DD-r2SCAN run on monoclinic HfO2, boron in an interstitial position (B_{i}), net spin moment: 1 μB for charge -2, 0 μB for charge -3, metastable defect configuration for charge -3 (remark: one charge is never the lowest (negative U); the host also self-traps holes; such values missed their lab check) finished: vertical emission energy if radiative (hole capture at charge -3) = 4.32 eV, vertical photoionization energy (hole release from charge -2) = 6.40 eV
HISS run on 4H-SiC, rhodium in an interstitial position (Rh_{i}), total spin moment of 1 μB in the +2 charge state and 2 μB in the +1 charge state (remark: the spin is unsure; such values missed their lab check) finished: vertical emission energy if radiative (electron capture at charge +2) = 1.89 eV, vertical photoionization energy (electron release from charge +1) = 2.87 eV, vertical emission energy if radiative (hole capture at charge +1) = 0.81 eV, vertical photoionization energy (hole release from charge +2) = 1.79 eV
DD-r2SCAN run on beta-Si3N4, lead incorporated on the silicon sublattice (Pb_{Si}), total spin moment of 0 μB in the 0 charge state and 1 μB in the -1 charge state (remark: one charge is never the lowest (negative U); such values missed their lab check) finished: vertical emission energy if radiative (electron capture at charge 0) = 1.39 eV, vertical photoionization energy (electron release from charge -1) = 3.44 eV, vertical emission energy if radiative (hole capture at charge -1) = 3.51 eV, vertical photoionization energy (hole release from charge 0) = 5.56 eV
DD-r2SCAN run on low quartz (SiO2), nitrogen incorporated on the oxygen sublattice (N_{O}), total spin moment of 2 μB in the +1 charge state and 1 μB in the 0 charge state (remark: such values missed their lab check) finished: vertical emission energy if radiative (electron capture at charge +1) = 5.77 eV, vertical photoionization energy (electron release from charge 0) = 9.11 eV, vertical emission energy if radiative (hole capture at charge 0) = 1.47 eV, vertical photoionization energy (hole release from charge +1) = 4.81 eV
DD-r2SCAN run on GaN, zinc incorporated on the gallium sublattice (Zn_{Ga}), total spin moment of 1 μB in the 0 charge state and 0 μB in the -1 charge state (remark: such values missed their lab check) finished: vertical emission energy if radiative (electron capture at charge 0) = 2.48 eV, vertical photoionization energy (hole release from charge 0) = 1.21 eV
DD-r2SCAN run on diamond cubic Si (Fd-3m), As on Si's site next to interstitial C, net spin 0 μB at charge +1 and 1 μB at charge 0, in a metastable form at charge 0 (remark: such values missed their lab check) finished: vertical emission energy if radiative (electron capture at charge +1) = 0.41 eV, vertical photoionization energy (electron release from charge 0) = 0.62 eV, vertical emission energy if radiative (hole capture at charge 0) = 0.53 eV, vertical photoionization energy (hole release from charge +1) = 0.74 eV
DFT-HSE06 run on β-Ga2O3 (C2/m), vacancy of Ga, on the Ga site with 4 O neighbours at a mean 1.84 Å, net spin 3 μB at charge +2 and 2 μB at charge +1 (remark: the same atoms are lower as another defect; the spin is unsure; such energies were too low in their lab check) finished: vertical emission energy if radiative (electron capture at charge +2) = 2.33 eV
DFT-HSE06 run on diamond-cubic Ge (Fd-3m), vacancy of Ge, net spin 0 μB at charge 0 and 1 μB at charge -1 (remark: the spin is unsure; such energies were too low in their lab check) finished: vertical emission energy if radiative (electron capture at charge 0) = 0.54 eV, vertical photoionization energy (electron release from charge -1) = 0.61 eV, vertical emission energy if radiative (hole capture at charge -1) = 0.18 eV, vertical photoionization energy (hole release from charge 0) = 0.25 eV